DFT results

With r²SCAN+U, we obtain for Ba2MnB6O12 (R-3) a C11 of 174 GPa, a C12 of 50.0 GPa, a C13 of 33.9 GPa, a C33 of 70.4 GPa, a C44 of 13.5 GPa and a C14 of -8.1 GPa.